DFT results

Within DFT (r2SCAN), an O atom (neighbours Ga at 1.79 Å (which has 4 O), In at 2.00 Å (4 O); 2.5 Å from the defect) at an O vacancy (charge +2; the missing O was bonded to 4 Ga; nearest metals Ga at 2.2 Å, Ga at 2.3 Å, Ga at 3.1 Å, Ga at 3.1 Å and Ga at 3.1 Å) in amorphous In-Ga-O with In:Ga = 1:5 (remark: such values missed their lab check; a learned potential made the glass; includes a lasting rearrangement of the glass) is found to have a ¹⁷O NMR quadrupolar coupling parameter C_Q of -6.26 MHz and an asymmetry parameter η of the electric field gradient tensor of 0.70.